Simulation summary

monoclinic FePd6Au (112) surface in C2/m, monoclinic | r2SCAN meta-GGA | E_surf 1.46 J/m2